r²SCAN predicts that the (001) surface of Mg4Ga2N (space group I41/amd) (remark: on the Mg2N side of (001), next to Mg and N) has an EFS(H₂ dissociation, adjacent fragments, r²SCAN) of -0.63 eV.
r²SCAN gives the Li₂NiGe (111) surface (space group F4̄3m, No. 216) (remark: on the second side of (111), next to Ni) an EFS(H₂ dissociation, adjacent fragments, r²SCAN) of -0.46 eV.